compound & symmetry & functional & mass per unit volume [g/cc] & cohesive energy [eV atom⁻¹] & total DOS at the Fermi energy [per eV per atom] \\
\hline
Fe$_4$ScSi$_2$ & Pnnm & r2SCAN & 5.84 & 4.96 & 0.493 \\